Calculated properties

r2SCAN run on D024 TiPt3, Li-on-Pt substitution (Li_Pt) (site 2 of 2), 1 in 24 (remark: doubtful: the cell, or its vacuum, may be too small for this result) finished: mean dopant-site bond length (CN = 12) = 2.753 angstrom
r2SCAN run on Ti2Pd3Ag [P4mm], Zn-on-Ag substitution (Zn_Ag), 1 in 4 finished: average DOS within approximately ±0.4 eV of the Fermi level = 0.487 states/eV per atom
r2SCAN run on Ti2CrCN2 [I4mm], neutral Cr-site vacancy (V_Cr), 30-atom cell, from the pure elements (remark: not the ground state) finished: formation energy E_f = 1.91 eV
LDA run on purple gold (AuAl2) finished: average DOS within approximately ±0.2 eV of the Fermi level = 0.305 states/eV per atom, Fermi-surface average of v_F = 10.91 10⁵ m/s
r2SCAN run on NbNiSn [F-43m], (110) surface, 8.4 Å film (remark: doubtful) finished: average DOS within approximately ±0.2 eV of the Fermi level = 0.460 states/eV per atom
r2SCAN+D3(BJ) run on TiF [R-3m] finished: average DOS within approximately ±0.2 eV of the Fermi level = 0.327 states/eV per atom, Fermi-surface average of v_F = 1.577 10⁵ m/s
r2SCAN run on TaSi2 [P3112], Be-on-Si substitution (Be_Si), 1 in 18 finished: substitution energy E_sub = 0.45 eV
HSE06 run on Ra2LuSbO6 [Fm-3m] finished: calculated maximum gap around the Fermi energy = 5.112 eV, calculated ε(lowest unoccupied) − ε(highest occupied) = 5.112 eV
r2SCAN run on Ba3ScSn2O9 [P-3m1], F-on-O substitution (F_O) (next to 2 Sn), 1 in 18 finished: substitution energy E_sub = -3.09 eV
PBEsol run on YAgSe2(11-20) surface [P-3m1], 12.1 Å film finished: surface formation energy = 0.67 J/m2
r2SCAN+rVV10 run on TaO2(0 0 1) surface [P21/c], 7.6 Å film finished: WF = 4.39 eV
HSE06 run on Cd6ZnSe3Te4 [P1], neutral Te interstitial, 28-atom cell finished: calculated maximum gap around the Fermi energy = 1.206 eV, calculated ε(lowest unoccupied) − ε(highest occupied) = 1.206 eV
r2SCAN-L run on Mo3S3I [R-3] finished: average DOS within approximately ±0.4 eV of the Fermi level = 0.601 states/eV per atom
r2SCAN+D3(BJ) run on TaW2S6 [Cm], P substituting for S (site 1 of 6), 1 in 30 (remark: doubtful: the average over energy may be far from the value at the Fermi level itself, and can even change the other way) finished: average DOS within approximately ±0.4 eV of the Fermi level = 0.309 states/eV per atom
r2SCAN+rVV10 run on NbSnPtS6 [P3m1] finished: average DOS within approximately ±0.4 eV of the Fermi level = 0.218 states/eV per atom
PBEsol run on In6TeSe3S4 [P1] finished: average volume per atom = 24.0 Å³/atom
r2SCAN run on Mg3RhCu2, (110) film, about 9 Å thick, with Zn for the outermost Mg finished: WF = 4.50 eV
rVV10 run on molybdenite (MoS2) [P63/mmc] finished: lattice parameter a = 3.215 angstrom, lattice constant c = 12.42 angstrom; vs experiment: a = 3.15, c = 12.32 Å (hexagonal, 298 K)
HSE06+D3(BJ) run on Nb2SSeTe2 [P3m1], neutral Se-site vacancy (V_Se), 24-atom cell, from the pure elements (remark: doubtful: it includes the strain energy of another functional's geometry) finished: formation energy E_f = 2.87 eV
PBEsol run on Ti3TaC2 [R-3m], Ge-on-C substitution (Ge_C) (next to 6 Ti), 1 in 8 finished: substitution energy E_sub = 3.35 eV
PBEsol run on ZrFeRhGa(1 1 0) surface [F-43m], 8.6 Å film finished: surface formation energy = 2.07 J/m2
BEEF-vdW run on hexagonal Mn3Ge [P63/mmc], Rh-on-Ge substitution (Rh_Ge), 1 in 6 finished: average DOS within approximately ±0.4 eV of the Fermi level = 1.058 states/eV per atom, electron spin polarization in an energy window around E_F = -23.68 %, total magnetic moment per cell = 59.3 Bohr magnetons, largest local spin magnetic moment μ_spin = 3.322 Bohr magnetons
r2SCAN run on Co3PdNi6 [P21/m], Fe-on-Pd substitution (Fe_Pd), 1 in 4 finished: average DOS within approximately ±0.4 eV of the Fermi level = 0.928 states/eV per atom, electron spin polarization in an energy window around E_F = -70.07 %, total magnetic moment per cell = 43.68 Bohr magnetons, largest local spin magnetic moment μ_spin = 3.224 Bohr magnetons
PET-OMat-S (machine-learned potential) run on LiBi [P4/mmm], Ge substituting for Bi, 1 in 16 finished: substitution energy E_sub = 0.40 eV